Computed values

Bi₃CuLa₅ (space group P6₃/mcm) by DFT (PBEsol) -> volume 30 Å³ per atom